Calculated properties

molybdenum disulphide, 2D sheet / PBE / ionization potential 5.92 eV
indium(I) bromide, 2D sheet / LDA / ionization potential 5.03 eV
BiSbI$_6$, 2D sheet / WC / ionization potential 6.07 eV
ordered Ge$_{0.5}$Sn$_{0.5}$I$_2$, 2D sheet, +1.5% equibiaxial in-plane strain / r2SCAN / ionization potential 6.11 eV